First-principles data

rev-vdW-DF2 gives N2 adsorbed on clean cubic TaN(100) (distorted) (intact molecule, surface coverage 0.65 nm^-2) (remark: the thin slab distorts; the surface is metastable, as it has a lower form) a shortest adsorbate–surface N–Ta distance of 2.03 angstrom.

LAK + defect scattering theory predicts that Pt on Si's site in NiSi (Pnma) (remark: not checked against measurements) has an isotropic average of the dilute-limit defect resistivity per at.% of 13.7 μΩ cm per at.%.

B3LYP-D4/C-PCM predicts that the second transition state in the aqueous cleavage of the Si-F bond of SiH2(SiH3)-F (a cluster model of silicon after a halogen's etch) by acid hydrolysis with H3O⁺ (3 further explicit waters, etchant at 1 mol/L, associative path; at this point: Si-F breaks and H transfer) has a r(Si–F_leaving) of 2.101 angstrom and an absolute value of the imaginary frequency of 194 cm⁻¹.

HSE06 predicts that a C_N center in sinoite (Si2N2O) (charge 0, spin 1/2, about C1 symmetry, nucleus: N with 3 Si at 1.72 to 1.73 Å, 2.82 Å from the atom with the most spin) has a p-orbital spin population in the atom's PAW sphere of 0.019 electrons.

r2SCAN+rVV10 predicts that a Si atom (in C3H9Si; bonded to 3 C, and to O of the surface) of reacted SiMe3Cl (split into C3H9Si (on O) and Cl (on Hf)) on hydroxyl-covered monoclinic HfO2(-111) with OH densities of 2.3 nm⁻² (terminal) and 2.3 nm⁻² (bridging) (surface coverage 0.76 nm⁻²) (remark: other products may be lower) has a minimum Si–C bond length of 1.85 angstrom, a longest Si–C bond of 1.86 angstrom, a length of the Si-O bond to the substrate of 1.72 angstrom and a height z (z = 0 at the top heavy atom of the adsorbate-free surface) of 2.0 angstrom.

transition-state theory on HSE06-D3(BJ)//r2SCAN+rVV10 predicts that the reaction [C2H3O2]* + Mo(PhEt)2 → [C2H3O2]Mo(PhEt)* + PhEt (Mo(PhEt)2 = bis(ethylbenzene)molybdenum) at a full inhibitor layer of acetic acid (bound by AcOH + NH2* → C2H3O2* + NH3; 4.3 per nm²), less one molecule per cell, on amorphous Si3N4 with 4.3 NH2 and 4.3 NH per nm² (1.16 nm² cell, gas at 10 Pa) (remark: not checked against measurements; from a constrained structure, not a true saddle; its edge-sharing tetrahedra may be unusually reactive; one patch of a glass that a learned potential made; the constraint may raise the top; the slab has a lower form; with estimated vibrations) has an Arrhenius parameter E_a for the rate constant from the adsorbed state at 250 °C of 2.12 eV, a log10(k/s⁻¹) from the adsorbed state at 250 °C of -8.8 and a lg of the reactive collision probability at the surface at 250 °C of -17.7.

r2SCAN predicts that V_C near the 4H-SiC/SiO2 interface, SiO2 on both polar faces (6.4 Å from the SiO2/4H-SiC(0001) interface (Si face, interface 1), on the SiC side, site bonded to 4 Si) (remark: one site in one model; shallow levels aren't counted) has a trap charge state in equilibrium with E_F at E_v of 4H-SiC of 2 e and an equilibrium charge state at E_F = E_C in 4H-SiC of -2 e.

PBEsol predicts that sigma-9 (114)[1-10] symmetric tilt grain boundary in bcc Mo containing Ge (A = 0.84 nm² per solute) (remark: only its sign in r2SCAN was checked against measurements) has a Rice-Wang ΔW_sep per solute, most favorable free-surface site on either side of the fracture (< 0 embrittling) of -1.15 eV.